Calculated properties

Within r2SCAN, an isolated 1.12 nm thick (101) slab of CuAl2 (copper dialuminide) (I4/mcm) (slab of 18 atomic layers cleaved to leave Al 0.34 Å above the underlying Cu plane on each face, upper face carrying an ordered array of 4.3 F adatoms per nm²) (remark: not checked against measurements; for the clean film: partly reconstructed from the ideal cut) is found to have an energy of adsorption per fluorine atom from 1/2 F2, negative when bound, neglecting zero-point vibrations of -4.46 eV.